DFT results

ωB97M-V/SMD//B3LYP-D4 gives the intermediate in the aqueous cleavage of the Ge-Si bond of GeH(GeH3)(SiH3)-SiH3 (a cluster model of SiGe) by water (3 further explicit waters, in pure water, direct path with no adduct; at this point: with the bond broken and a new group on the center) a q_IAO(central Ge) of 0.49 e, an IAO-derived partial atomic charge on the Si being displaced of -0.28 e and a Ge–O Wiberg index for the newly created bond of 0.59.
ωB97M-V/SMD//B3LYP-D4 gives the intermediate in the aqueous cleavage of the Ge-F bond of [GeF5-F]²⁻ by OH⁻ (3 further explicit waters, etchant at 1 mol/L, dissociative path; at this point: with the bond broken and nothing in its place) (remark: continuum solvation is poor at so high a charge) a q_IAO(central Ge) of 1.97 e and an IAO-derived partial atomic charge on the F being displaced of -0.74 e.
ωB97M-V/SMD//B3LYP-D4 gives the third transition state in the aqueous cleavage of the Ge-Si bond of Ge(OH)3-SiH3 (a cluster model of SiGe) by water (3 further explicit waters, in pure water, associative path; at this point: 2 H transfers) a q_IAO(central Ge) of 1.79 e and an IAO-derived partial atomic charge on the Si being displaced of -0.20 e.
ωB97M-V/SMD//B3LYP-D4 gives the second intermediate in the aqueous cleavage of the Ge-Ge bond of Ge(OH)3-GeH3 (a cluster model of germanium) by OH⁻ (3 further explicit waters, etchant at 1 mol/L, associative path; at this point: with the bond broken and a new group on the center) a q_IAO(central Ge) of 1.77 e and an IAO-derived partial atomic charge on the Ge being displaced of -0.38 e.
ωB97M-V/SMD//B3LYP-D4 gives the intermediate in the aqueous cleavage of the Ge-Si bond of GeH2(SiH3)-SiH3 (a cluster model of SiGe) by HO2⁻ (keeping its O-O bond) (3 further explicit waters, etchant at 1 mol/L, direct path with no adduct; at this point: with the bond broken and a new group on the center) a q_IAO(central Ge) of 0.65 e, an IAO-derived partial atomic charge on the Si being displaced of -0.23 e and a Ge–O Wiberg index for the newly created bond of 0.66.
ωB97M-V/SMD//B3LYP-D4 predicts that the second transition state in the aqueous oxidation of the Ge-Ge bond of GeH(SiH3)2-GeH3 (a cluster model of SiGe) by HO2⁻ (3 further explicit waters, etchant at 1 mol/L, multistep oxidation; at this point: Ge-O forms and O-O breaks) has a q_IAO(central Ge) of -0.47 e, an IAO-derived partial atomic charge on the Ge being displaced of 0.83 e and a WBI of the forming Ge–O bond of 0.15.
ωB97M-V/SMD//B3LYP-D4 gives the second transition state in the aqueous cleavage of the Ge-Ge bond of Ge(GeH3)(OH)2-GeH3 (a cluster model of germanium) by water (helped by H3PO4) (3 further explicit waters, etchant at 1 mol/L, direct path with no adduct; at this point: 2 H transfers) a q_IAO(central Ge) of 1.36 e and an IAO-derived partial atomic charge on the Ge being displaced of -0.18 e.
ωB97M-V/SMD//B3LYP-D4 predicts that the second intermediate in the aqueous oxidation of the Ge-Si bond of GeH(OH)2-SiH3 (a cluster model of SiGe) by H2O2 (3 further explicit waters, etchant at 1 mol/L, multistep oxidation; at this point: with the bond broken and nothing in its place) has a q_IAO(central Ge) of 0.47 e and an IAO-derived partial atomic charge on the Si being displaced of 1.02 e.
ωB97M-V/SMD//B3LYP-D4 gives the intermediate in the aqueous cleavage of the Ge-Si bond of GeH2(SiH3)-SiH3 (a cluster model of SiGe) by water (helped by NH3) (3 further explicit waters, etchant at 1 mol/L, direct path with no adduct; at this point: with the bond broken and a new group on the center) a q_IAO(central Ge) of 0.64 e, an IAO-derived partial atomic charge on the Si being displaced of -0.25 e and a Ge–O Wiberg index for the newly created bond of 0.72.
ωB97M-V/SMD//B3LYP-D4 gives the third transition state in the aqueous cleavage of the Ge-Si bond of GeH3-SiH3 (a cluster model of SiGe) by F⁻ (3 further explicit waters, etchant at 1 mol/L, direct path with no adduct; at this point: H transfer) a q_IAO(central Ge) of 0.82 e and an IAO-derived partial atomic charge on the Si being displaced of -0.03 e.
ωB97M-V/SMD//B3LYP-D4 gives the second intermediate in the aqueous oxidation of the Ge-Si bond of Ge(SiH3)(OH)2-SiH3 (a cluster model of SiGe) by HO2⁻ (1 further explicit water, etchant at 1 mol/L, multistep oxidation; at this point: with the bond broken and nothing in its place) a q_IAO(central Ge) of 0.36 e and an IAO-derived partial atomic charge on the Si being displaced of 1.02 e.
ωB97M-V/SMD//B3LYP-D4 predicts that the second intermediate in the aqueous cleavage of the Ge-Ge bond of Ge(GeH3)(OH)2-GeH3 (a cluster model of germanium) by water (helped by F⁻) (3 further explicit waters, etchant at 1 mol/L, direct path with no adduct; at this point: with the bond broken and a new group on the center) has a q_IAO(central Ge) of 1.32 e and an IAO-derived partial atomic charge on the Ge being displaced of -0.34 e.